First-principles data

Crystal	Space group	Case	Functional	Result
NbWSi	Pnma	-	r2SCAN+SOC	DOS within ~0.4 eV of EF 0.572 states/eV per atom
BrH2La	R-3m	external pressure of 3 GPa	TASK	calculated minimum direct band gap 3.912 eV